{"compound": "entrance-channel complex of the gas-phase NbHCl4 + AlH3 → NbH2Cl3 + AlH2Cl exchange reaction", "system": "S = 0", "method": "ωB97X-D3(BJ)", "length of the Nb–Cl bond that is cleaved in the reaction [Å]": 2.29, "Nb-Cl Mayer bond order (bond broken by the reaction)": 1.18, "length of the Al–H bond that is cleaved in the reaction [Å]": 1.72, "Al-H Mayer bond order (bond broken by the reaction)": 0.41, "Nb–H separation for the bond created by the reaction [Å]": 1.88, "MBO(Nb–H) for the bond formed during the reaction": 0.50}
{"compound": "the gas-phase protolysis NbCl3I2 + HI → NbCl2I3 + HCl", "method": "ωB97X-D3(BJ)", "length of the first reactant's niobium–chlorine bond undergoing reaction [Å]": 2.26, "MBO of the reacting Nb–Cl bond in reactant 1": 1.14, "Nb Hirshfeld charge (first reactant) [e]": 0.61, "length of the reacting H–I bond in the second reactant [Å]": 1.61, "Mayer's bond order for the reacting hydrogen-iodine bond in the second-listed reactant": 0.99}
{"compound": "the reactant complex of the gas-phase ligand exchange NbH2Cl3 + SiH4 → NbH3Cl2 + SiH3Cl", "system": "singlet", "method": "ωB97X-D3(BJ)", "length of the Nb–Cl bond that is cleaved in the reaction [Å]": 2.31, "Nb-Cl Mayer bond order (bond broken by the reaction)": 1.04, "length of the Si–H bond that is cleaved in the reaction [Å]": 1.51, "Si-H Mayer bond order (bond broken by the reaction)": 0.68, "Nb–H separation for the bond created by the reaction [Å]": 2.02, "MBO(Nb–H) for the bond formed during the reaction": 0.26}
{"compound": "exchange reaction NbCl5(g) + GeH4(g) → NbHCl4(g) + GeH3Cl(g)", "method": "ωB97X-D3(BJ)", "length of the first reactant's niobium–chlorine bond undergoing reaction [Å]": 2.30, "MBO of the reacting Nb–Cl bond in reactant 1": 1.13, "Nb Hirshfeld charge (first reactant) [e]": 0.74, "length of the reacting Ge–H bond in the second reactant [Å]": 1.53, "Mayer's bond order for the reacting germanium-hydrogen bond in the second-listed reactant": 0.96, "Hirshfeld charge at the Ge center of the second reactant [e]": 0.24}